Q: What does HISS give for H_i defect near the interface of nitrided SiO2 on the (11-20) face of 4H-SiC (2.1 Å into the amorphous SiO2 from interface 1, bonded to 1 N at charge +1, bonded to 1 Si at charge -1) (remark: one site in one model; its depth differs with its charge; the same calculation in HSE06 missed its lab check)?
A: The (+1/-1) charge transition level above the VBM of 4H-SiC is 3.05 eV.